Simulation summary

* monoclinic Co3 Dy2 Ge5 in C2/c, monoclinic: r2SCAN 5d-projected local density of states at the Fermi level per eV per dysprosium atom 0.43, 3d-projected local density of states at the Fermi level per eV per cobalt atom 0.74, 4s-projected local density of states at the Fermi level per eV per germanium atom 0.023, 4p-projected local density of states at the Fermi level per eV per germanium atom 0.21
* Sr2Ag4In3Sn in P-4m2: r2SCAN absorptive part of the interband relative permittivity at 0.5 eV 97, absorptive part of the interband relative permittivity at 0.75 eV 43, absorptive part of the interband relative permittivity at 1 eV 29, absorptive part of the interband relative permittivity at 1.25 eV 30, absorptive part of the interband relative permittivity at 1.5 eV 24, absorptive part of the interband relative permittivity at 2 eV 11
* orthorhombic Al1 Co2 Ho2 in Immm, orthorhombic: r2SCAN principal EFG component V_zz at the Co site 1.37 ×10²¹ V/m², EFG asymmetry (Co) 0.39, magnitude of C_Q(Co) 13.9 MHz, highest Co NQR frequency 2.92 MHz, principal EFG component V_zz at the Al site 2.61 ×10²¹ V/m², EFG asymmetry (Al) 0.78
* tetragonal Ga1 Sb2 Zn1 in I-42d, tetragonal: r2SCAN+rVV10 average Bader charge of Zn 0.25 e, average Bader charge of Ga 0.31 e, average Bader charge of Sb -0.28 e
* tetragonal Ag2 Mg6 Sr1 in P4/mmm, tetragonal: r2SCAN absorptive part of the interband relative permittivity at 3 eV 2.7, absorptive part of the interband relative permittivity at 5 eV 1.1
* tetragonal ordered Mg0.75Zn0.25O in P4/mmm, tetragonal: r2SCAN electron effective mass m* 0.36 m_e
* triclinic K1 Mg1 O8 S2 in P-1, triclinic: r2SCAN energy spacing ΔE between the α- and β-spin valence-band tops 0.18 eV
* tetragonal Co1 Cu1 Ni1 in P4/nmm, tetragonal: r2SCAN (remark: metallic, and in good metals electrons carry most of the heat) ratio of bulk to shear moduli (K/G) 2.33, speed of longitudinal sound waves 5.84 km s⁻¹, transverse elastic wave velocity v_t 3.05 km s⁻¹, average elastic wave velocity v_m 3.41 km s⁻¹, Debye temperature 458 K, glass limit of κ_lat 1.4 W m-1 K-1
* Hf3Te4 in P63/m: r2SCAN+rVV10 volume per atom 28.8 Å³ per atom
* monoclinic Au1 Hg1 S2 Tl1 in P2/c, monoclinic: r2SCAN+rVV10 electron effective mass m* 0.33 m_e
* monoclinic ordered Na0.5Li1.5ThSe3 in C2/m, monoclinic: r2SCAN Th 6d PDOS per atom integrated over occupied states 2.3, Th 5f PDOS per atom integrated over occupied states 0.6, VBM-referenced center of mass of the occupied Th 5f partial DOS -1.29 eV, Se 4p PDOS per atom integrated over occupied states 4.8, VBM-referenced center of mass of the occupied Se 4p partial DOS -1.73 eV
* FrAmSe4 in P4/nbm: r2SCAN+rVV10 unscreened plasma frequency 0.81 eV, RMS Fermi velocity 1.68 ×10⁵ m/s, interconnect figure of merit ρλ 151 ×10⁻¹⁶ Ω m², lowest plasma frequency ω_p 0.06 eV, largest intraband plasma frequency 1.00 eV, resistivity–mean free path product along the best axis 102 ×10⁻¹⁶ Ω m²
* tetragonal Ga5 Ir3 in P-4n2, tetragonal: r2SCAN ΔH_f -0.52 eV/atom
* trigonal F6 Li1 Rb1 Se1 in P312, trigonal: r2SCAN shifted to the HSE06 gap refractive index extrapolated to infinite wavelength 1.56, electronic contribution to the dielectric constant 2.44, index of refraction n for 589 nm light 1.59, Δn(λ → ∞) 0.006, birefringence value (Δn) at λ = 589 nm 0.006, constringence 31
* rhombohedral Ca1 Cs4 O12 Pu3 in R-3, rhombohedral: r2SCAN+U spontaneous magnetization 0.20 T
* Cu3Fe2(SeO3)6 in P21/c: r2SCAN+U shifted to the HSE06 gap refractive index at 44° from [001] at a wavelength of 589 nm 1.97, refractive index along the b axis at 589 nm 2.00, refractive index at 589 nm in a direction 38° from the a axis 2.07
* tetragonal Ir2 Ru1 V1 in P4/mmm, tetragonal: r2SCAN bulk modulus K 334 GPa
* Hf2InN in R3m: r2SCAN unscreened plasma frequency 4.09 eV, RMS Fermi velocity 5.65 ×10⁵ m/s, interconnect figure of merit ρλ 17.2 ×10⁻¹⁶ Ω m², lowest plasma frequency ω_p 3.14 eV, largest intraband plasma frequency 4.48 eV, resistivity–mean free path product along the best axis 15.3 ×10⁻¹⁶ Ω m²
* CaAu8In3 in R3m: r2SCAN unscreened free-electron (Drude) plasma energy 4.53 eV, smallest eigenvalue of the unscreened plasma frequency tensor 4.47 eV, lowest volume plasmon energy E_p 9.56 eV, localized surface plasmon resonance quality factor −ε_1/ε_2 at 633 nm 0.63, absorptance averaged over the solar spectrum in the opaque limit 32 %, T_lum (film thickness 10 nm) 29 %
* Li6NICl2 in C2/m: r2SCAN magnitude of C_Q(I) 272 MHz, highest I NQR frequency 80.5 MHz, principal EFG component V_zz at the Cl site 2.12 ×10²¹ V/m², EFG asymmetry (Cl) 0.70, magnitude of C_Q(Cl) 4.20 MHz, highest Cl NQR frequency 2.26 MHz
* hexagonal Bi1 N2 Sc4 Sn1 in P-6m2, hexagonal: r2SCAN N(E_F) with SOC 0.51 per eV per atom
* cubic Co4 Cu1 Fe1 Se8 in F-43m, cubic: r2SCAN shifted to the HSE06 gap 589 nm absorption coefficient due to k-conserving transitions 51 per μm, photovoltaic efficiency limit of a 0.5 μm film from direct optical transitions 18.8 %
* rhombohedral Co15 V2 Zr2 in R-3m, rhombohedral: r2SCAN spontaneous magnetization 1.08 T, spin polarization ratio at the Fermi level -49 %
* monoclinic La1 N6 Pa3 in P2_1/m, monoclinic: r2SCAN shifted to the HSE06 gap refractive index at 9° from [001] at a wavelength of 589 nm 3.21, refractive index along the b axis at 589 nm 3.30, refractive index at 589 nm nearly normal to the bc plane 3.36
* orthorhombic Hf1 Mg1 Zn6 in Amm2, orthorhombic: r2SCAN average Bader charge of Mg 1.58 e, average Bader charge of Hf 1.28 e, average Bader charge of Zn -0.48 e
* SnF2 in P-3m1: r2SCAN+rVV10 electron effective mass m* 0.78 m_e
* monoclinic Ce1 Li2 Rb2 S4 in C2/m, monoclinic: r2SCAN+rVV10 shortest Li–S distance 2.42 Å, shortest Ce–S distance 2.72 Å, shortest Rb–S distance 3.38 Å
* rhombohedral Au1 Co1 La6 Ru2 in R3, rhombohedral: r2SCAN real part of the relative permittivity at 633 nm -1.1, ε_2 at 633 nm 23
* LiAu3 in Pm-3m: r2SCAN ΔH_f -0.37 eV/atom
* cubic In3 Ru1 Y1 in Pm-3m, cubic: r2SCAN absorption cross section per particle volume (C_abs/V) for a small sphere immersed in water, 400 to 700 nm 14 μm²/μm³, absorption cross section per particle volume (C_abs/V) for a small sphere immersed in water, 700 to 1350 nm 4.4 μm²/μm³
* cubic Fe4 Ni1 W1 in F-43m, cubic: r2SCAN + SOC orbital moment per W atom (M ∥ a) -0.038 μB, orbital moment per Fe atom (M ∥ a) 0.055 μB, orbital moment per Ni atom (M ∥ a) 0.019 μB
* cubic Dy1 Na1 O8 Pd6 in Pm-3, cubic: r2SCAN C11 288 GPa, C12 127 GPa, C44 38.5 GPa